DFT results

When MgNiO2 (space group P4/mmm) (start: r²SCAN) is calculated with spin-polarised G0W0@r2SCAN (with r2SCAN+U's spin-orbit coupling added), the G0W0 quasiparticle band gap including spin-orbit coupling (r2SCAN starting point) is 4.10 eV, the CBM exchange splitting Δ_ex (G₀W₀/r²SCAN + SOC) is 0.00 eV and the spin-orbit-corrected offset of the lowest empty d level above E_C in single-shot GW starting from r2SCAN is 0.00 eV.

When Zn2Fe3RhO8 (space group R-3m, #166) (start: r²SCAN) is calculated with spin-polarised G0W0@r2SCAN (with PBEsol+U's spin-orbit coupling added), the G0W0 quasiparticle band gap including spin-orbit coupling (r2SCAN starting point) is 2.04 eV, the CBM exchange splitting Δ_ex (G₀W₀/r²SCAN + SOC) is 0.00 eV and the spin-orbit-corrected offset of the lowest empty d level above E_C in single-shot GW starting from r2SCAN is 0.00 eV.

When LiNiVO4 (space group P4122) (start: r²SCAN) is calculated with spin-polarised G0W0@r2SCAN (with r2SCAN+U's spin-orbit coupling added), the G0W0 quasiparticle band gap including spin-orbit coupling (r2SCAN starting point) is 3.28 eV, the CBM exchange splitting Δ_ex (G₀W₀/r²SCAN + SOC) is 0.31 eV and the spin-orbit-corrected offset of the lowest empty d level above E_C in single-shot GW starting from r2SCAN is 0.00 eV.

When Ni9V2O12 (space group C2/m, #12) (start: r²SCAN) is calculated with spin-polarised G0W0@r2SCAN (with PBEsol+U's spin-orbit coupling added), the G0W0 quasiparticle band gap including spin-orbit coupling (r2SCAN starting point) is 1.70 eV, the CBM exchange splitting Δ_ex (G₀W₀/r²SCAN + SOC) is 0.10 eV and the spin-orbit-corrected offset of the lowest empty d level above E_C in single-shot GW starting from r2SCAN is 0.00 eV.